Simulation summary

With RPBE//r2SCAN+rVV10, we obtain for the reaction SiMe3Cl → SiC3H9* + Cl* (SiMe3Cl = chlorotrimethylsilane) on clean W(110) (1.13 nm² cell) (remark: not checked against measurements) an annealed-surface reaction energy, separated reactants to adsorbed products of -0.59 eV.
With RPBE//r2SCAN+rVV10, we obtain for the etch step (*Si)SiHF2 → *SiH + SiF2(g) (SiF2 leaving) on Si(111) with a full layer of H, one on each top Si atom (1.15 nm² cell) (remark: r2SCAN+rVV10 missed its lab check on desorption) a net reaction energy after product desorption of 1.17 eV and an energy of the desorbed gaseous product relative to its adsorbed state of -0.10 eV.